Computed values

| formula | symmetry | system | method | remark | result |
|---|---|---|---|---|---|
| clean Si0.5Ge0.5(001)-2×1 | - | band of the bend of SiH bonded to two Ge and Si (2 modes per cell) at the reacting site after the step SiH4(g) → SiH3* + H* (at the two atoms of one dimer (bare Si and bare Si)), slab model with a cell area of 2.5 nm² | r²SCAN+rVV10 | the product may have lower forms | intensity-weighted centroid of the harmonic frequencies 612 cm-1; harmonic wavenumber with deuterium substituted for hydrogen 460 cm-1 |
| Al | Fm-3m | decohesion at a (111) layer of iridium atoms substituting for aluminum, 1 Ir per 4 primitive in-plane unit cells (planar density 3.63 × 10¹⁴ cm⁻²), electrically neutral cell, fracture plane between layers initially 2.30 Å apart | RPBE on rescaled r²SCAN geometries | not checked against measurements | energy per unit cross-sectional area to cleave into two relaxed surfaces 1.637 J m-2 |
| beta-Si3N4 | - | Sb at the N position, charge +1, spin 1/2, on the N site with 3 Si at a mean 1.74 Å, about Cs symmetry, nucleus: N with 3 Si at 1.75 to 1.76 Å, 2.69 Å from the atom with the most spin, mean of 2 alike | HSE06 | this charge is never the stable one | ¹⁴N principal hyperfine coupling constant (smallest in magnitude) 18.0 MHz; ¹⁴N HFC principal value Aii (second largest in magnitude) 18.1 MHz; principal ¹⁴N hyperfine coupling constant of largest magnitude 37.4 MHz; core-polarization contribution to the ¹⁴N isotropic hyperfine coupling constant -6.08 MHz |
| InGaZnO4 | P2/m | defect pair of Li at the Zn position and an In-site vacancy, ordered cation arrangement, at the In site with 6 O nearest neighbours, mean distance 2.19 Å, net magnetization 2 μB in charge state -2 and 1 μB in charge state -3 | r2SCAN | one charge is never the lowest (negative U); the pair isn't bound at some charges; this method missed its lab check | (2−/3−) charge transition level above the VBM 0.63 eV; (2−/3−) charge transition level below the CBM 1.16 eV |
| alpha-Al2O3 | R-3c | Cl on O's site next to a vacancy of O, in its lowest form at each charge | HSE06 | not checked against measurements | lowest of the three principal elastic dipole components, charge +1, Fermi level pinned to the VBM (positive = lattice dilation) 9.7 eV; intermediate principal double-force moment of the defect (elastic dipole, positive = expansive), charge +1, Fermi level at the top of the valence band 14.2 eV; maximum eigenvalue of the elastic dipole tensor Pij for q = +1 and EF = E_VBM (positive = expansive) 25.5 eV |
| the reaction SiClF3* → SiClF2* + F* on Ni-terminated δ-Ni2Si(100) (axes b < a < c) | - | - | rev-vdW-DF2 | this method missed its lab check; DFT didn't follow the whole path | reaction barrier measured from the adsorbed reactant 0.76 eV; TS energy vs. gas-phase reactant 0.27 eV |
| LuPt2Si | Pnma | r2SCAN-optimized geometry, lattice parameters a > b > c | r²SCAN + SOC + Boltzmann transport with a constant mean free path | the same calculation in r2SCAN missed its lab check | apparent Hall density at T = 295 K based on the magnitude of the average RH 1.65 ×10²² cm⁻³; Hall mobility at 295 K normalized to a 1 nm mean free path 1.50 cm2/V·s |
| gas-phase bond fission of SnFI yielding SnF + I | - | - | CCSD(T)//ωB97X-D3(BJ) | not checked against measurements | bond dissociation energy D_0 2.74 eV |
| clean Co(0001) single-crystal surface | - | ordered monolayer of the phosphonic acid C11H23O3P (R-PO(OH)2 → RPO3H* + ½ H2, R = undec-10-enyl), 3.81 molecules/nm², 1 per cell | optB88-vdW on rev-vdW-DF2 geometries | not checked against measurements; noisy by about 0.05 eV | φ (uncoated substrate) 5.23 eV |
| α-GeSe | Pnma | interstitial Mg | r²SCAN+rVV10 | this charge state isn't settled | Bader charge of the Mg atom in charge state +2 1.65 e |
| Ir(CH2CHCH2)3* dissociation to Ir(CH2CHCH2)2(CH2CCH2)* + H* on Si-terminated IrSi(011) (cell axes ordered b < a < c) | - | - | harmonic transition-state theory on rev-vdW-DF2 | this method missed its lab check on barriers | log10(k1/s⁻¹), forward step, T = 200 °C 1.1; log10(k1/s⁻¹), forward step, T = 300 °C 3.3; log10(k1/s⁻¹), forward step, T = 400 °C 4.9; base-10 logarithm of the per-site reverse rate constant in s⁻¹ at 300 °C and unit coverages -7.3; log₁₀ of the surface reaction probability per collision from the gas phase at 300 °C 0.0 |
| freestanding 6-cation-layer (001) slab cleaved from bulk C2/m β-Ga2O3 | - | hkl for a 12.2 × 3.0 × 5.8 Å cell, ε_biax = +2%, bare | r²SCAN+rVV10 | the same calculation in HSE06 missed its lab check; the k-mesh can miss a band edge | average bulk-referenced IP of the two surfaces 9.29 eV |